Computed values

At the DD-PBE0 on HSE06 geometries level, C on O's site next to Ta on Hf's site in monoclinic HfO2 (P21/c) (charge -2, spin 1/2, on the O site with 4 Hf at a mean 2.20 Å, about C1 symmetry, nucleus: Hf with 6 O at 2.08 to 2.30 Å and 1 C at 2.15 Å, 3.9 Å from the atom with the most spin) (remark: hardly checked against measurements for such a metal; the isotropic part lacks core polarization) shows a Hf-177 isotropic HFCC of 11.8 MHz and a dipolar ¹⁷⁷Hf hyperfine coupling constant T (A∥ = a_iso + 2T) of 0.97 MHz.